Calculated properties

Compound & Symmetry & Case & Theory & Remark & Result \\
\hline
marcasite-type FeSe2 & Pnnm & Br on Se's site & HSE06 & - & donor level (+/0) above E$_v$ 0.68 eV; donor level (+/0) below E$_c$ 0.92 eV; acceptor level (0/-) above E$_v$ 1.53 eV; acceptor level (0/-) below E$_c$ 0.06 eV \\
triclinic C$_{10}$H$_9$AuBrNS & P$\bar{1}$ & - & r2SCAN+rVV10 & - & zz component of the Au electric-field-gradient tensor in its principal axis system -62.9 ×10²¹ V/m²; asymmetry parameter of the electric field gradient at Au 0.05 \\
w-AlN & - & Hf on the Al site, in the growth environment that most promotes this defect & r2SCAN with HSE06 band edges & further charges may be stable & defect formation enthalpy with the Fermi energy at midgap 1.13 eV \\
SrSbAs & P21/m & - & r2SCAN+rVV10 & - & asymmetry parameter of the electric field gradient at Sb 0.11 \\
monoclinic strontium protactinium nitride Sr$_4$PaN$_4$ & C2/m & - & r2SCAN+rVV10 & - & formation enthalpy -1.24 eV/atom \\
monoclinic Ni-Ru-Rh compound Ni$_2$RuRh & Cm & - & r2SCAN with spin–orbit coupling & - & μ$_{orb}$ of Ru (spins ∥ [−0.57 0 1]) 0.002 μB; μ$_{orb}$ of Rh (spins ∥ [−0.57 0 1]) 0.003 μB; μ$_{orb}$ of Ru (spins ∥ [0.48 0 1]) 0.004 μB; μ$_{orb}$ of Rh (spins ∥ [0.48 0 1]) 0.004 μB \\
monoclinic Ba-Rh-Au compound Ba$_3$Rh$_2$Au$_2$ & C2/m & - & r²SCAN & - & zz component of the Au electric-field-gradient tensor in its principal axis system -25.0 ×10²¹ V/m²; asymmetry parameter of the electric field gradient at Au 0.30; Au NQCC (absolute value) 330 MHz; highest pure quadrupole resonance frequency of gold 168 MHz \\
monoclinic NH$_4$LaS$_2$O$_8$ & P2$_1$/m & n-type conduction & HSE06 with spin–orbit coupling & - & S (300 K, doping 1e+18 cm⁻³) -524 uV/K; S (300 K, doping 1e+19 cm⁻³) -331 uV/K; S (300 K, doping 1e+20 cm⁻³) -175 uV/K; S (300 K, doping 1e+21 cm⁻³) -83 uV/K \\
Y6IrAg5 & Cmmm & 193Ir Mössbauer spectrum & r²SCAN & - & quadrupole splitting ΔE$_Q$ of Ir -0.48 mm/s; zz component of the Ir electric-field-gradient tensor in its principal axis system -3.13 ×10²¹ V/m²; asymmetry parameter of the electric field gradient at Ir 0.07 \\
Sr2GaGeP & P21/m & - & r2SCAN with spin–orbit coupling & The undoped crystal's own electrons and holes change the coefficient by 10 μV/K or more up to 10¹⁸ per cm³ at 300 K, up to 10¹⁹ at 600 K and up to 10²⁰ at 900 K, and the second set's often at heavier doping and lower temperature too. Those values hang on the gap, and on giving electrons and holes the same relaxation time. r2SCAN usually makes a gap too narrow. HSE06 gives these bands a gap of 0.39 eV & S (undoped, third-best conducting axis, 300 K) -22 uV/K \\
tetragonal Ti-Pt-In compound Ti$_2$Pt$_2$In & P4$_2$/mnm & - & r²SCAN & - & zz component of the Pt electric-field-gradient tensor in its principal axis system -11.6 ×10²¹ V/m²; asymmetry parameter of the electric field gradient at Pt 0.14 \\
tetragonal ordered Sn$_{0.5}$Ge$_{0.5}$O$_2$ & I4$_1$md & Cl on the O site, Wyckoff position 8b at (0, 0.19, 0.73), most favourable chemical potential limit for the defect & r2SCAN with HSE06 band edges & further charges may be stable & charge-state +1 formation energy (E$_F$ at the VB maximum) -0.21 eV \\
Rb2TcS3 & C2/m & - & r2SCAN+rVV10 & - & m$_e$* 1.70 mₑ \\
monoclinic Pt$_2$Y$_6$AsSe$_3$ & C2/m & - & r²SCAN & - & formation enthalpy -1.76 eV/atom \\
triclinic lithium barium iridium chloride Li$_2$BaIrCl$_8$ & P$\bar{1}$ & - & r2SCAN+rVV10 shifted to the HSE06 gap & - & index of refraction n for 589 nm light 1.57; direct-transition absorption coefficient α(589 nm) 8.7 per μm \\
NaV(SO4)2 & C2/m & - & r2SCAN with spin–orbit coupling & - & magnetocrystalline anisotropy constant 0.030 MJ/m³; MAE 0.027 meV per magnetic atom \\
Zr3Pt & Cmcm & - & r²SCAN & - & zz component of the Pt electric-field-gradient tensor in its principal axis system 37.2 ×10²¹ V/m²; asymmetry parameter of the electric field gradient at Pt 0.01 \\
alpha-GeTe & R3m & Te on Ge's site & HSE06 & further charges may be stable & transition level (2+/0) above E$_v$ 0.20 eV; transition level (2+/0) below E$_c$ 0.53 eV \\
tetragonal silver bismuth oxide Ag$_3$BiO$_3$ & I4$_1$ & Co on the Bi site, crystallographic site 8b, atomic coordinates (0.1, 0.78, 0.63) & r2SCAN with HSE06 band edges & further charges may be stable & donor level (+/0) above E$_v$ 0.39 eV \\
monoclinic MnP$_4$O$_{11}$ & P2$_1$/c & T/K = 300 & r2SCAN+U & - & grain-interior phonon thermal conductivity parallel to a at 100 nm grain size 1.0 W/mK; lattice contribution to the thermal conductivity along c within one grain of size 100 nm 1.2 W/mK \\
orthorhombic zirconium iridium boride ZrIrB$_4$ & Pbam & - & r²SCAN & - & zz component of the Ir electric-field-gradient tensor in its principal axis system 2.08 ×10²¹ V/m²; asymmetry parameter of the electric field gradient at Ir 0.45 \\
orthorhombic Sr-Ni-Pt-Al compound Sr$_2$NiPtAl$_4$ & Amm2 & - & r²SCAN & - & zz component of the Pt electric-field-gradient tensor in its principal axis system 22.3 ×10²¹ V/m²; asymmetry parameter of the electric field gradient at Pt 0.04 \\
CsCl-type CsAu & Pm-3m & electrons & HSE06 with spin–orbit coupling & - & S (600 K, doping 1e+21 cm⁻³) -45 uV/K \\
cubic Sr-Ga-Sn compound Sr$_{11}$Ga$_4$Sn$_3$ & Fm$\bar{3}$m & - & r²SCAN & - & average Bader charge of Sr 1.16 e; average Bader charge of Ga -1.29 e; average Bader charge of Sn -2.55 e \\